Computed values

HSE06 hybrid DFT gives Mg2EuAs2 [P-3m1] (-0.5% biaxial strain in the (0001) plane) a min. optical phonon freq. at Γ (imag. as negative) of 95.21 cm-1.